Simulation summary

Crystal, System, Functional, Remark, Result
an O vacancy with added H near the interface of amorphous La2O3 on amorphous SiO2, 0.5 Å into the amorphous La2O3 from interface 1, DFT-r2SCAN, one site in one model; includes a wider rearrangement of the stack; not checked against measurements, "E_b (positive if bound) vs. interstitial H 3.5 Å into amorphous SiO2, E_F at the conduction band minimum of amorphous La2O3 0.61 eV"
elementary step HCOOH* → HCOO* + H* on C2H5-covered Ru(0001) with 4.9 preadsorbed C2H5 per nm², slab cell with a surface area of 1.02 nm², optB88-vdW//rev-vdW-DF2, the same calculation in rev-vdW-DF2 missed its lab check on clean surfaces' barriers; the layer has a lower arrangement that the search missed; the search may have missed a lower arrangement of the layer; any barrier to entering the layer is left out, E_TS relative to the gas-phase reactant -0.46 eV
H_i in a-Sn-Zn-O (Sn:Zn = 1:1), -, DFT-r2SCAN, a learned potential made the glass; not checked against measurements, "SD over sites of the lowest one-hop proton transfer barrier to another O, charge state +1 0.22 eV"
"HNMe2 adsorbed on GaAs(100)-(2×2), ending in As-S pairs", "molecular adsorbate, areal density 0.78 nm⁻²", rev-vdW-DF2//r2SCAN+rVV10, not checked against measurements, binding energy to the surface (negative if bound) -0.93 eV
rutile SnO2, "Sc on the Sn site (Sc_Sn), charge 0, spin 1/2, about Cs symmetry, nucleus: Sn with 6 O at 2.05 to 2.07 Å, 4.84 Å from the atom with the most spin, mean of 2 alike", DFT-HSE06, the isotropic part lacks core polarization, smallest-magnitude principal value of the ¹¹⁹Sn hyperfine tensor 16.5 MHz; principal ¹¹⁹Sn hyperfine coupling constant of intermediate magnitude 19.4 MHz; A(¹¹⁹Sn) principal value (largest in magnitude) 19.4 MHz
the reaction Mo(NH3)I3* → Mo(NH2)(HI)I2* on Mo/N-terminated β-Mo2N(001), -, r2SCAN+rVV10//rev-vdW-DF2, "this method puts whole depositions too far uphill; may include the slab's own magnetism; close to its periodic image, so may depend on the cell's size", Δ_rE for separately adsorbed species 1.13 eV
amorphous Ga-Zn mixed oxide with a molar Ga-to-Zn ratio of 5:1, "O atom (bonded to 4 Ga; 3.54 Å from the defect) at an O vacancy holding one H (charge -1; as H on metal; the missing O was bonded to 2 Ga and 1 Zn; nearest metals Ga at 1.4 Å, Ga at 1.8 Å, Zn at 2.8 Å, Ga at 3.2 Å and Ga at 3.3 Å)", DFT-r2SCAN, such values missed their lab check; a learned potential made the glass; metals trap two of the electrons, NQCC C_Q for ¹⁷O -2.08 MHz; η (EFG) 0.11
β-Ga2O3 (C2/m) with Tl on 1.67% of the Ga sites (6.3×10²⁰ cm⁻³), "periodic array of neutral dopants, site beside 6 O, at the undoped r2SCAN lattice, site symmetry m, no spin-orbit coupling", LAK on r2SCAN geometries, "not checked against measurements; another form is close in energy, and other methods may prefer it", dopant-induced VB edge shift (host-core reference) -0.006 eV; band-unfolding weight of the VBM state 98 %; projection of the VBM state onto Tl 1.2 %; E_C(doped) − E_C(undoped) with the host cores aligned -0.077 eV; retained spectral weight at the conduction band minimum (CBM) 97 %; thallium character of the conduction band edge 5.7 %
Mo-site W at the symmetric tilt grain boundary with (114) boundary plane and [1-10] tilt axis in C11b MoSi2, "Mo substitutional site, 0.5 Å off the boundary plane, 1 solute/0.81 nm²", DFT-r2SCAN, not checked against measurements, impurity segregation energy with respect to a substitutional lattice site in bulk MoSi2 (negative if bound) 0.02 eV
the reaction Rh(EtCp)(cod)* → Rh(cyclo[CH2CH2CHCHCH2CHCHCH])(EtCp)* + H* on Rh(211) precovered with 11.2 H per nm², "1.78 nm² cell, cod: 1,5-cyclooctadiene", harmonic transition-state theory on r2SCAN+rVV10//rev-vdW-DF2, "the same calculation in rev-vdW-DF2 missed its lab check on clean surfaces' barriers; the barrier may be too high, as the path starts above the reactants' lowest state; the slab's lower magnetic state isn't used; may be too fast, as any rise to the separated fragments isn't counted", "log10(s_r) at 300 °C, with s_r the reactive sticking coefficient without blocking by the layer 0.0"
O vacancy with added H near the interface of amorphous Al2O3 on ZnO(11-20), 0.5 Å into the a-Al2O3 from interface 1, HISS, one site in one model; a lower structure may be missing; not checked against measurements, energy cost of removing the bound H as a free atom with E_F at the conduction band edge of ZnO 2.62 eV
AlH3(N(CH3)3) adsorbed on Al-terminated Al3Ta(110) precovered with 17.9 Ta per nm², slab cell with a surface area of 1.4 nm², optB88-vdW//rev-vdW-DF2, the same calculation in rev-vdW-DF2 missed its lab check on clean surfaces; a bond is so stretched that an adsorbate may be little more than its pieces; an adsorbed state may be short-lived; it may split as it lands, ΔE_ads (negative for stable adsorption) -4.03 eV; adsorption energy penalty vs. the clean surface (positive = weaker binding) -2.50 eV
intermediate in the gas-phase formation of ReClF5 and TiCl3F from ReF6 and TiCl4 via ligand exchange, "spin doublet, holding both the reactant bond and the product bond", ωB97M-V//ωB97X-D3(BJ), not checked against measurements; strong spin-orbit coupling is left out, ΔH_298 with respect to the isolated reactants 41.6 kJ mol⁻¹
S substituting for one Si atom at a depth of 5.0 Å in Ni/Si-terminated NiSi(010), axis convention b < a < c, r2SCAN+rVV10 on rescaled rev-vdW-DF2 geometries, the same calculation in rev-vdW-DF2 missed its lab check on pure metals, "substitution energy of S for Si (S referenced to gas-phase H2S minus H2, Si to solid Si) 1.00 eV"
polar orthorhombic (Pca21) ZrO2 with Er on 6.25% of the cation sites and compensating vacancies on 1.56% of the O sites, "(001) layer under equibiaxial strain of -2%, one Zr30Er2O63 special quasi-random cell, domain-wall-free polarization reversal through the tetragonal phase", DFT-PBEsol, not checked against measurements, "ferroelectric switching barrier 29.5 meV per formula unit; E_reversed − E_initial (dopants fixed in place) 13.5 meV per formula unit; ferroelectric polarization P_s along c, half of the total reversal 2P_s 54.4 μC cm⁻²"
HCO(a) → CO(a) + H(a) on HfN(100)-Hf/N, -, harmonic transition-state theory on optB88-vdW//rev-vdW-DF2, the same calculation in rev-vdW-DF2 missed its lab check on barriers; no saddle was found on the path, "lg(k_fwd/s⁻¹) at 200 °C 6.2; lg(k_fwd/s⁻¹) at 300 °C 7.6; lg(k_fwd/s⁻¹) at 400 °C 8.7; log10 of the reverse rate coefficient in s⁻¹ per surface site at 300 °C, for unit coverages of the reacting species 7.7"